Computed values

Task: estimate the HSE06 on r2SCAN geometries result for SiO2 (P3121, #152) (α-quartz structure, in shear on (0001) along [-12-10], other stresses relaxed) (remark: the indices depend on the axes' setting, which may be turned 180° about c from the usual one; past the first instability in r2SCAN; on a coarse k-mesh that may miss the band edges).
Answer: band-gap energy at the highest point of the r2SCAN stress–strain curve 7.41 eV

Task: estimate the HSE06 on r2SCAN geometries result for Si3N4 (P63/m, #176) (β-Si3N4-type structure, in tension along [2-1-10], other stresses relaxed) (remark: on a coarse k-mesh that may miss the band edges).
Answer: band-gap energy at the highest point of the r2SCAN stress–strain curve 2.57 eV

Task: estimate the HSE06 on r2SCAN geometries result for MgO (Fm-3m, #225) (in shear on (111) along [-1-12], other stresses relaxed) (remark: past the first instability in r2SCAN; on a coarse k-mesh that may miss the band edges).
Answer: band-gap energy at the highest point of the r2SCAN stress–strain curve 5.11 eV

Q: What does HSE06 give for the (11-23) twin boundary in corundum Al2O3 (remark: from thin grains and few k-points, so it can be tenths of an eV off; the two grains' band edges are offset, which narrows the gap)?
A: The calculated Eg is 7.03 eV, the highest occupied level minus bulk valence band maximum is 0.73 eV and the lowest unoccupied state relative to the bulk CB minimum is -0.19 eV.

Task: estimate the HSE06 on r2SCAN geometries result for HfO2 (P21/c, #14) (baddeleyite structure, axes a < b < c, β = 100°, in tension along [10-1], other stresses relaxed) (remark: on a coarse k-mesh that may miss the band edges).
Answer: band-gap energy at the highest point of the r2SCAN stress–strain curve 5.53 eV

Q: What does HSE06 on r2SCAN geometries give for ZrO2 (P42/nmc, #137) (tetragonal structure, in shear on (011) along [100], other stresses relaxed) (remark: on a coarse k-mesh that may miss the band edges)?
A: The band-gap energy at the highest point of the r2SCAN stress–strain curve is 5.71 eV.

Q: What does HSE06 on r2SCAN geometries give for La2O3 (P-3m1, #164) (A-type structure, in tension along [10-10], other stresses relaxed) (remark: on a coarse k-mesh that may miss the band edges)?
A: The band-gap energy at the highest point of the r2SCAN stress–strain curve is 4.39 eV.

Q: What does HSE06 on r2SCAN geometries give for InSb (F-43m, #216) (in tension along [111], other stresses relaxed) (remark: on a coarse k-mesh that may miss the band edges)?
A: The band-gap energy at the highest point of the r2SCAN stress–strain curve is 0.00 eV.